First-principles data

[PBE+D3(BJ)] rhombohedral MoS2, -3% (0001) biaxial strain: lattice constant a = 3.057 Å, lattice constant c = 18.26 Å, density = 5.395 g/cm³, mean distance to the nearest neighbour = 2.380 Å, shortest distance from S to its first shell of neighbours = 2.380 Å, longest distance from S to its first shell of neighbours = 2.381 Å [measured: unstrained MoS2 (3R, R3m): a = 3.16, c = 18.33 Å, density 5.0098 g/cm³ (single crystal)]
[rev-vdW-DF2] Ag5Cu2Al5 intermetallic in P3m1, No. 156: lattice constant a = 2.861 Å, lattice constant c = 26.87 Å, density = 6.989 g/cm³, mean distance to the nearest neighbour = 2.737 Å, shortest distance from Cu to its first shell of neighbours = 2.538 Å, longest distance from Cu to its first shell of neighbours = 2.861 Å
[DFT-PBE] TiZr2Al intermetallic in R-3m, No. 166, uniaxial strain ∥ [11-20]: +0.8%: lattice constant a = 4.830 Å, lattice constant c = 11.78 Å, density = 5.354 g/cm³, mean distance to the nearest neighbour = 2.939 Å, shortest distance from Al to its first shell of neighbours = 2.954 Å, longest distance from Al to its first shell of neighbours = 2.964 Å
[rev-vdW-DF2] YGe2InTe5 in P3m1, No. 156, -3% (0001) biaxial strain: lattice constant a = 4.147 Å, lattice constant c = 17.53 Å, density = 6.280 g/cm³, mean distance to the nearest neighbour = 2.926 Å, shortest distance from Te to its first shell of neighbours = 2.847 Å, longest distance from Te to its first shell of neighbours = 3.192 Å
[PBE+U] strontium zirconium chromium oxide Sr4ZrCr3O12 in Cmmm, No. 65: lattice constant a = 7.840 Å, lattice constant b = 15.64 Å, lattice constant c = 4.062 Å
[DFT-PBE] Zn3CdS3Se in Amm2, No. 38: lattice constant a = 3.963 Å, lattice constant b = 8.003 Å, lattice constant c = 11.30 Å, density = 4.483 g/cm³, mean distance to the nearest neighbour = 2.413 Å
[DFT (LDA)] scandium indium nitride Sc6InN7 in Immm, No. 71, at 12 gigapascals: lattice constant a = 3.112 Å, lattice constant b = 4.390 Å, lattice constant c = 21.70 Å, density = 5.406 g/cm³, mean distance to the nearest neighbour = 2.171 Å, shortest distance from N to its first shell of neighbours = 2.144 Å
[DFT (r2SCAN)] platinum nickel germanide PtNiGe2 in Pmn21, No. 31, +1% (001) biaxial strain: lattice constant a = 3.655 Å, lattice constant b = 5.567 Å, lattice constant c = 5.941 Å, density = 10.96 g/cm³, mean distance to the nearest neighbour = 2.429 Å, shortest distance from Ge to its first shell of neighbours = 2.415 Å